Simulation summary

formula, case, functional, remark, d_avg of the bonds involved in the stretching mode [Å], "interatomic force constant along the bond axis, from the Cartesian Hessian [eV/Å²]", fraction of the band's vibrational character from the assigned motion [%]
Q³ α-cristobalite SiO2(101) surface (4.9 SiOH nm⁻²), "band of the Si-O stretch of OH bonded to Si (mixed with the motion of the slab's own bonds; bend of OH bonded to Si; 7 modes per cell) at the reacting site after the step O-H* + RuCpEt(CO)2 → O-Ru(C5H5)(CO)2* + C2H6, 1.6 nm² cell", r2SCAN+rVV10, the product may have lower forms, 1.629, 26.4, 61